DFT results

orthorhombic CaPbO$_{3}$(100) (terminated by 2 O over CaO) was studied in r²SCAN, where its position of filled surface states above the valence band edge equals 0.34 eV and its directionally averaged tensile surface stress equals 0.2 N/m.
PdPoCl$_{2}$ [P2$_{1}$/m, No. 11] was studied in r2SCAN+rVV10, where its calculated electronic band gap of a single layer equals 1.63 eV, its calculated smallest direct gap of the isolated layer equals 1.72 eV and its calculated single-layer band gap including spin-orbit interaction equals 1.40 eV.